Calculated properties

Q: What does DFT (r2SCAN) give for a (110)-oriented surface of Mn2WSi (Fm-3m, cubic) (film 10.1 angstroms in thickness) (remark: doubtful: it includes the strain energy of another functional's geometry)?
A: The surface energy per unit area is 2.58 J/m².

Q: What does DFT-PBEsol give for a (11-20)-oriented surface of hexagonal Gd2O2S (P-3m1, trigonal) (film 5.7 angstroms in thickness)?
A: The surface energy per unit area is 1.23 J/m².

Task: estimate the PET-OMAD-S (machine-learned potential) result for a (001)-oriented surface of WYN3 (Cmcm, orthorhombic) (film 6.0 angstroms in thickness).
Answer: surface energy per unit area 1.12 J/m²

Task: estimate the DFT (LDA) result for a (110)-oriented surface of Bi2Ge2O7 (C2/m, monoclinic) (film 17.0 angstroms in thickness) (remark: doubtful: it includes the strain energy of another functional's geometry).
Answer: surface energy per unit area 0.73 J/m²

Task: estimate the DFT-PBEsol result for a (100)-oriented surface of Mo2V7 (C2/m, monoclinic) (film 17.9 angstroms in thickness).
Answer: surface energy per unit area 3.18 J/m²

Task: estimate the PBEsol+D3 result for a (10-10)-oriented surface of wurtzite LiBr (P6_3mc, hexagonal) (film 14.3 angstroms in thickness).
Answer: surface energy per unit area 0.31 J/m²

Q: What does r²SCAN+rVV10+SOC give for a (100)-oriented surface of Tl2HSBr (P2_1/m, monoclinic) (film 6.0 angstroms in thickness) (remark: doubtful: it includes the strain energy of another functional's geometry)?
A: The surface energy per unit area is 0.19 J/m².

Q: What does SOGGA give for the (010) surface of PbTiO3 (C2/m) (7.6 Å film) (remark: doubtful: it includes the strain energy of another functional's geometry)?
A: The surface energy per unit area is 0.54 J/m².

Q: What does PET-MAD-S 1.6 (machine-learned potential) give for a (100)-oriented surface of PbTe2 (I4/mcm, tetragonal) (film 6.9 angstroms in thickness)?
A: The surface energy per unit area is 0.28 J/m².

Task: estimate the PBEsol+D3 result for a (010)-oriented surface of Bi2Ba5O2 (C2/m, monoclinic) (film 8.3 angstroms in thickness) (remark: doubtful: it includes the strain energy of another functional's geometry).
Answer: surface energy per unit area 0.69 J/m²

Task: estimate the N12 result for the (101) surface of V8Mo (I4/mmm) (5.6 Å film) (remark: doubtful: it includes the strain energy of another functional's geometry).
Answer: surface energy per unit area 2.98 J/m²

Q: What does DFT (r2SCAN) give for the (010) surface of Y3Sc2AlN6 (C2/m) (14.7 Å film)?
A: The surface energy per unit area is 2.39 J/m².